Simulation summary

At the HSE06+D3(BJ) level, orthorhombic ErSeBr (Pmmn) (on the lattice of ErSeI) shows a total magnetic moment per atom of 1.00 Bohr magnetons per atom.